CaAuAs, (11-20) film, about 11 Å thick (on the ordered crystal's own axes) | HSE06 | calculated band gap 0.00 eV
YPt5Al2 (I4/mmm), (100) surface, 10.2 Å film | PBEsol | calculated band gap 0.00 eV
PdTa2S4TeSe (Cm) | rev-vdW-DF2 | calculated band gap 0.00 eV
Cs2KI3 (P-3m1), (11-20) face, t_film = 10.5 Å | r²SCAN | calculated band gap 4.17 eV
Cu2HgGeSSe3 (Cm), (010) face, t_film = 12.1 Å | PBEsol | calculated band gap 0.41 eV
ScRhSi3 (Cmmm), (100) face, t_film = 5.9 Å | HSE06 | calculated band gap 0.00 eV
BaMgInGa3 (P3m1) | HSE06 | calculated band gap 0.00 eV
Cs2VOF5 (I4mm), (100) face, t_film = 12.4 Å | HSE06 (remark: doubtful: the run may have ended in a false, metastable or unconverged electronic or spin state) | calculated band gap 4.59 eV
CrInSe3 (Cmc21) | vdW-DF-cx | calculated band gap 0.30 eV
ScNiAl2, (001)-oriented film, thickness ~13 Å, Ga replacing the outermost Al atoms | PBEsol | calculated band gap 0.00 eV
ordered In0.4Ga0.6As0.4Sb0.6 (Imm2), (100) face, t_film = 8.6 Å | HISS | calculated band gap 1.18 eV
Pd2NiAu (R-3m), (10-10) face, t_film = 4.0 Å | HSE06 | calculated band gap 0.00 eV